Within r²SCAN+D3(BJ), Li2PtO3 (space group C2/m) (at 10 GPa) is found to have a lowest optical phonon frequency at Γ (imaginary shown as negative) of 166.7 cm-1, a mean high-frequency relative permittivity of 5.100 and a n_avg (long-wavelength limit, mean over directions) of 2.258. La3RuZn2 (space group P4/mmm) (-0.8% biaxial strain in the (001) plane) was studied in MACE-MPA-0 (machine-learned potential), where its lowest optical phonon frequency at Γ (imaginary shown as negative) equals 27.07 cm-1. Be2PbSiP4 (space group I-4) was studied in PET-OMat-S (machine-learned potential), where its lowest optical phonon frequency at Γ (imaginary shown as negative) equals 107.8 cm-1. CaBi2 (space group P21/m) (on the lattice of CaSb2) was studied in r²SCAN (remark: doubtful: a control may not isolate what it is meant to, or may not be quite as described), where its lowest optical phonon frequency at Γ (imaginary shown as negative) equals 28.04 cm-1.